{"formula": "RhNa3Cl6", "sg": "P-31c", "xc": "r2SCAN", "stiffness coefficient c11 [GPa]": 34.8, "stiffness coefficient c12 [GPa]": 18.9, "stiffness coefficient c13 [GPa]": 15.8, "stiffness coefficient c33 [GPa]": 35.3, "stiffness coefficient c44 [GPa]": 11.4, "stiffness coefficient c15 [GPa]": 1.2}
{"formula": "SnIrZr", "sg": "F-43m", "xc": "r2SCAN", "remark": "metallic, and in good metals electrons carry most of the heat", "bulk modulus divided by modulus of rigidity": 3.44, "compressional wave velocity [km/s]": 4.50, "vt [km/s]": 2.06, "average sound speed v_avg [km/s]": 2.32, "Debye temp. [K]": 249, "theoretical minimum κL [W/(m K)]": 0.62}
{"formula": "SrFe2(PO4)2", "sg": "P21/c", "xc": "r2SCAN+U", "cell volume per atom [Å³ per atom]": 12.3}
{"formula": "Mo2PuRbO8", "sg": "P-3m1", "xc": "r2SCAN", "ab-plane effective electron mass [m_e]": 3.9}
{"formula": "Y4CS3", "sg": "Cmmm", "xc": "r2SCAN", "formation energy from the elements [eV atom⁻¹]": -1.94}
{"formula": "BaLaCuSeS2", "sg": "Cmcm", "xc": "GW (G0W0@r2SCAN)", "quasiparticle renormalization factor Z at the VBM": 0.72, "quasiparticle weight at the conduction band minimum": 0.79}
{"formula": "MnZrSb2", "sg": "P-3m1", "xc": "r2SCAN", "absorptive part ε2 of the interband dielectric function averaged from 800 to 2500 nm": 18}
{"formula": "SnSb3As", "sg": "Cc", "xc": "r2SCAN+rVV10", "principal EFG component Vzz at the Sn site [×10²¹ V/m²]": -3.50, "EFG asymmetry parameter η at the Sn site": 0.25, "principal EFG component Vzz at the As site [×10²¹ V/m²]": -8.20, "EFG asymmetry parameter η at the As site": 0.43, "As NQCC (absolute value) [MHz]": 61.7, "highest NQR transition frequency for As [MHz]": 31.8}
{"formula": "ZnCuZrSc", "sg": "F-43m", "xc": "r2SCAN", "unscreened plasma frequency [eV]": 4.20, "Fermi-surface rms average of vF [×10⁵ m/s]": 4.17, "ρ·λ [×10⁻¹⁶ Ω m²]": 12.4, "spin polarisation of the current [%]": -30}
{"formula": "YCr2S4", "sg": "Imma", "xc": "r2SCAN", "electron effective mass [m_e]": 0.91}
{"formula": "BaFe2(PO4)2", "sg": "P1", "xc": "r2SCAN+U", "stiffness coefficient c24 [GPa]": 5.9, "stiffness coefficient c25 [GPa]": 2.2, "stiffness coefficient c26 [GPa]": -1.9, "stiffness coefficient c34 [GPa]": 0.5, "stiffness coefficient c35 [GPa]": 2.0, "stiffness coefficient c36 [GPa]": -0.5}
{"formula": "La(CN2)F", "sg": "P21/m", "xc": "r2SCAN", "electron effective mass [m_e]": 1.50}